Computed values

(001) Al<sub>8</sub>In surface [I4/mmm], 4.0 Å thin film
functional: LDA
remark: doubtful
density of states N(E) averaged over approximately E<sub>F</sub> ± 0.2 eV: 0.506 states/eV per atom

ClLaNb<sub>2</sub>O<sub>7</sub>Rb<sub>2</sub> [P4/mmm], N replacing O (6-fold site), 14.3% N-doped
functional: PBEsol+SOC
net spin magnetic moment per cell: 1 μB
maximum on-site orbital magnetic moment (absolute value): 0.003 μB

Ge<sub>2</sub>Ir<sub>3</sub>Sc<sub>3</sub>Si [P31m], neutral Sc antisite on the Ir site, supercell size: 27 atoms, reference: pure elements
functional: rev-vdW-DF2
remark: doubtful: it includes the strain energy of another functional's geometry
energy of formation: 0.95 eV

Ba2OHI [C2/m]
functional: PBEsol
reciprocal of the direction-averaged inverse hole effective mass: 2.016 m_0
Hill-averaged shear modulus G<sub>H</sub>: 13.61 GPa
Young's modulus E in the Hill approximation: 35.21 GPa
Poisson's ratio (Hill): 0.293
longitudinal sound velocity v<sub>l</sub> (polycrystalline): 3.032 km/s

AlNiRhY<sub>2</sub>, slab model of the (100) surface, ~8 Å thick, indexed on the ordered crystal's axes
functional: r2SCAN
workfunction: 3.52 eV

Ag<sub>6</sub>CaIn<sub>6</sub> [C2/m], neutral vacant In site (site 2 of 3), 26 atoms/cell
functional: PBEsol
density of states N(E) averaged over approximately E<sub>F</sub> ± 0.4 eV: 0.366 states/eV per atom

D022 Al<sub>3</sub>Ta, Zr replacing Ta, 11.1% Zr-doped
functional: r2SCAN
unit-cell parameter a: 3.845 angstrom
unit-cell parameter c: 8.558 angstrom
mean distance between the dopant and its 12 nearest neighbours: 2.846 angstrom
change in cell volume per atom: 1.146 %

YIr3AlB [P63/mmc]
functional: PET-OMat-S (machine-learned potential)
ΔH<sub>f</sub>: -0.57 eV/atom

martensitic Co<sub>2</sub>NbSn, neutral vacant Sn site (14-fold site), 32 atoms/cell
functional: HSE06
density of states N(E) averaged over approximately E<sub>F</sub> ± 0.4 eV: 0.218 states/eV per atom
near-E<sub>F</sub> spin polarization: 52.04 %
net spin magnetic moment per cell: 19.9 μB
largest local magnetic moment (spin contribution): 1.595 μB

BiCu<sub>2</sub>La<sub>5</sub> [I4/mcm], Sb replacing Bi, 1 in every 4 substituted
functional: HSE06
substitution energy: -0.44 eV

HT-GePtTi
functional: PBEsol
density of states N(E) averaged over approximately E<sub>F</sub> ± 0.4 eV: 0.460 states/eV per atom

ScNi4Ga [Cmmm]
functional: r2SCAN
density of states N(E) averaged over approximately E<sub>F</sub> ± 0.4 eV: 0.648 states/eV per atom

AlBa<sub>4</sub>Zn [P4/mmm], neutral native Ba interstitial, 24 atoms/cell
functional: optB88-vdW
density of states N(E) averaged over approximately E<sub>F</sub> ± 0.4 eV: 1.069 states/eV per atom

(11-20) MgPd<sub>2</sub>Sr surface [R-3m], 4.5 Å thin film
functional: LDA
remark: doubtful: it includes the strain energy of another functional's geometry
surface energy per unit area: 1.05 J/m2

Co<sub>3</sub>Fe<sub>2</sub>MnNi<sub>6</sub> [P2/m], neutral Fe antisite on the Co site (next to 2 Co, 2 Fe, 2 Mn and 6 Ni), supercell size: 24 atoms, reference: pure elements
functional: PBEsol
energy of formation: 0.15 eV

Y3NiZn2Al3 [P-62m], neutral He interstitial, 27-atom cell
functional: r2SCAN
greatest distance moved by any host atom: 0.209 angstrom

P<sub>2</sub>Ru<sub>2</sub>Sc [I4/mmm], neutral vacant Ru site, 25 atoms/cell
functional: r2SCAN
density of states N(E) averaged over approximately E<sub>F</sub> ± 0.4 eV: 0.400 states/eV per atom

Si<sub>11</sub>Sn [C222], neutral vacant Sn site, 48 atoms/cell
functional: HSE06
remark: doubtful
net spin magnetic moment per cell: 0.250 μB
largest local magnetic moment (spin contribution): 0.072 μB

(001) Rh<sub>3</sub>W surface [Pmmn], 14.2 Å thin film
functional: TM
workfunction: 5.00 eV

MoReS<sub>4</sub> [Pm], 2D form, 2 ML
functional: HSEsol
CBM effective mass: 1.05 m_0

WPd3Cu2 [P4/mmm], Ag substituting for Cu, 1 in 8
functional: HISS
density of states N(E) averaged over approximately E<sub>F</sub> ± 0.4 eV: 0.387 states/eV per atom

Cr<sub>5</sub>Rh [P4/mmm], Mn replacing Cr (13-fold site), 1 in every 20 substituted
functional: r2SCAN+rVV10
remark: doubtful
density of states N(E) averaged over approximately E<sub>F</sub> ± 0.4 eV: 0.596 states/eV per atom
near-E<sub>F</sub> spin polarization: 73.85 %
net spin magnetic moment per cell: 13.82 μB
largest local magnetic moment (spin contribution): 3.765 μB

CuPt<sub>3</sub> [Cmmm], neutral Cu antisite on the Pt site (next to 4 Cu and 8 Pt), 32-atom cell, Cu-rich growth conditions
functional: r2SCAN
energy of formation: -0.16 eV

AgAu<sub>3</sub>Cu<sub>2</sub> [P4/mmm]
functional: PET-OMat-S (machine-learned potential)
single-crystal elastic constant C44: 49.46 GPa
Poisson's ratio (Hill): 0.402
longitudinal sound velocity v<sub>l</sub> (polycrystalline): 3.348 km/s
polycrystalline transverse sound velocity: 1.354 km/s
Debye temperature from elastic constants: 181.7 K

(101) Ba<sub>3</sub>Lu<sub>2</sub>O<sub>6</sub> surface [I4/mmm], 4.2 Å thin film
functional: HISS+SOC
calculated direct gap E<sub>g</sub>,dir: 4.289 eV

Ag<sub>4</sub>AlGa<sub>3</sub>Te<sub>8</sub> [Cm]
functional: PBEsol
ΔH<sub>f</sub>: -0.18 eV/atom

(10-10) Al<sub>3</sub>CuGe<sub>2</sub>Y<sub>3</sub> surface [P-62m], 6.0 Å thin film
functional: PBEsol
avg. NN distance r<sub>NN</sub>: 2.696 angstrom
film thickness (nucleus to nucleus): 4.777 angstrom
minimum atomic pair distance r<sub>min</sub>: 2.619 angstrom

HfMg<sub>2</sub>O<sub>10</sub>Ti<sub>3</sub> [Cm]
functional: HSE06
unit-cell parameter a: 9.855 angstrom
b lattice parameter: 3.791 angstrom
unit-cell parameter c: 10.08 angstrom
angle β between the conventional lattice vectors a and c: 91.02 deg

Cu<sub>8</sub>Li<sub>5</sub>Zn [C2/m]
functional: PET-MAD-S 1.6 (machine-learned potential)
ΔH<sub>f</sub>: -0.04 eV/atom

(100) As<sub>2</sub>BaLi<sub>2</sub> surface [I4/mmm], 13.5 Å thin film
functional: MS2
valence band maximum below the vacuum level: 2.93 eV

(100) Al<sub>2</sub>Zr<sub>3</sub> surface [P4<sub>2</sub>/mnm], 15.2 Å thin film
functional: HSE06
remark: doubtful: it includes the strain energy of another functional's geometry
surface energy per unit area: 2.04 J/m2

(100) CoCuNi surface [P4/nmm], 4.9 Å thin film
functional: rev-vdW-DF2
remark: doubtful: it includes the strain energy of another functional's geometry
surface energy per unit area: 2.41 J/m2